Calculated properties

## Mg2RhGa (No. 194), substitutional aluminum impurity at the gallium site, 1 in 8
DFT (r2SCAN) results
substitution energy: -0.1 eV

## Nb3Ru (No. 223), substitutional vanadium impurity at the niobium site, 1 in 24
PET-OMAD-S (machine-learned potential) results
substitution energy: 0.1 eV

## 1T-titanium disulfide (No. 164), substitutional bismuth impurity at the sulfur site, 1 in 18
r2SCAN+D3(BJ) results
substitution energy: 2.4 eV

## Pd5Ni2 (No. 139), substitutional aluminum impurity at the nickel site, 1 in 10
DFT-PBEsol results
substitution energy: -2.2 eV

## HfRhAs (Pnma), Ga substituting for As, 1 in 8
DFT-PBEsol results
substitution energy: 0.7 eV

## chalcopyrite CuBS2, substitutional antimony impurity at the boron site, 1 in 8
DFT-PBEsol results
substitution energy: 3.2 eV

## Mg3Y2Si3N8 (No. 6), substitutional antimony impurity at the silicon site (site 2 of 2), 1 in 6
DFT-PBEsol results
substitution energy: 5.4 eV

## indium disilicate (No. 227), substitutional zinc impurity at the indium site, 1 in 8
MACE-MPA-0 (machine-learned potential) results
substitution energy: 0.7 eV

## ramsdellite-type titanium dioxide, substitutional platinum impurity at the titanium site, 1 in 8
DFT-PBEsol results
substitution energy: 7.9 eV

## cubic titanium trialuminide, substitutional zirconium impurity at the titanium site, 1 in 8
DFT-PBEsol results
substitution energy: -0.3 eV

## Mg3La4Ge (No. 123), substitutional lead impurity at the magnesium site (14-fold site), 1 in 12
r2SCAN+SOC results
substitution energy: -1.5 eV

## Ni4Cu3Zn (No. 139), substitutional indium impurity at the zinc site, 1 in 4
optB86b-vdW results
remark: doubtful: it includes the strain energy of another functional's geometry
substitution energy: 0.1 eV

## TaNbSi2P2 (No. 99), substitutional carbon impurity at the phosphorus site (next to 4 Nb, 4 P and 1 Ta), 1 in 16
TM results
remark: doubtful: it includes the strain energy of another functional's geometry
substitution energy: 3.2 eV

## Cd3HgZn3Te7 (No. 160), substitutional magnesium impurity at the zinc site (site 1 of 3), 1 in 9
DFT (r2SCAN) results
substitution energy: -1.1 eV

## Na2TlPO4 (I-42m), F substituting for O, 1 in 16
SevenNet-l3i5 (machine-learned potential) results
substitution energy: -0.1 eV

## Pb4Sn2S3Se3 (No. 1), substitutional thallium impurity at the lead site (site 4 of 4), 1 in 8
DFT (r2SCAN) results
remark: doubtful
substitution energy: 0.5 eV

## Zr2InN (No. 194), substitutional scandium impurity at the zirconium site, 1 in 16
hybrid DFT (HSE06) results
substitution energy: -0.3 eV

## ilmenite-type ZnSiO3 (R-3), Bi substituting for Zn, 1 in 8
DFT-PBEsol results
substitution energy: 4.6 eV

## MnNi2Al4 (No. 166), substitutional copper impurity at the nickel site, 1 in 8
MACE-MPA-0 (machine-learned potential) results
substitution energy: 0.8 eV

## Cu2HgSiSeTe3 (No. 8), substitutional indium impurity at the mercury site, 1 in 4
DFT (LDA) results
remark: doubtful: it includes the strain energy of another functional's geometry
substitution energy: 0.2 eV

## ZnInGeAs3 (No. 8), substitutional bismuth impurity at the zinc site, 1 in 6
optPBE-vdW results
remark: doubtful: it includes the strain energy of another functional's geometry
substitution energy: 1.7 eV

## Sn3Se4, substitutional bismuth impurity at the tin site (site 1 of 2) in a sheet, 1 in 12
DFT (LDA) results
remark: doubtful: it includes the strain energy of another functional's geometry
substitution energy: 0.3 eV

## Hf6CuZn5 (No. 12), substitutional gold impurity at the zinc site (site 1 of 3), 1 in 10
r2SCAN+SOC results
remark: doubtful: it includes the strain energy of another functional's geometry
substitution energy: -0.4 eV

## Sr2PdSn3 (No. 69), substitutional platinum impurity at the palladium site, 1 in 4
DFT (r2SCAN) results
substitution energy: -0.2 eV

## Mg2Mo3O8 (No. 186), substitutional silver impurity at the molybdenum site, 1 in 6
DFT-PBEsol results
remark: doubtful: this method may have relaxed the cell to another structure than the given one
substitution energy: 5.2 eV

## RbAg3Se2 (No. 164), substitutional bromine impurity at the selenium site, 1 in 12
MACE-MPA-0 (machine-learned potential) results
substitution energy: 0.2 eV

## La7Bi2SbN2 (No. 139), substitutional silicon impurity at the bismuth site, 1 in 4
DFT (r2SCAN) results
substitution energy: 1.3 eV

## SrPd3Si (No. 12), substitutional platinum impurity at the palladium site (12-fold site), 1 in 18
DFT-PBEsol results
substitution energy: -0.2 eV

## BaGa4O7 (No. 15), substitutional fluorine impurity at the oxygen site (site 3 of 4), 1 in 14
hybrid DFT (HSE06) results
remark: doubtful: it includes the strain energy of another functional's geometry
substitution energy: 1.2 eV

## W2B (I4/mcm), P substituting for B, 1 in 8
vdW-DF3-opt2 results
remark: doubtful: it includes the strain energy of another functional's geometry
substitution energy: 0.8 eV

## Ti3Sn (Pm-3m), Na substituting for Sn, 1 in 8
DFT (r2SCAN) results
substitution energy: 3.9 eV

## Sb2Se2Te (No. 160), substitutional iron impurity at the antimony site (next to 3 Se and 3 Te), 1 in 14
mBEEF results
remark: doubtful: it includes the strain energy of another functional's geometry
substitution energy: 0.4 eV